Calculated properties

| crystal | space group | method | unscreened Drude plasma energy [eV] | minimum unscreened ħω_p over polarizations [eV] | lowest plasmon excitation energy [eV] | Q_LSP (−ε′/ε″) at 633 nm | solar absorptance αs (opaque) [%] | T_lum (film thickness 10 nm) [%] |
|---|---|---|---|---|---|---|---|---|
| Ti₄Ge₂CO | P-3m1, #164 | r2SCAN meta-GGA | 3.90 | 2.84 | 16.65 | 0.07 | 41 | 25 |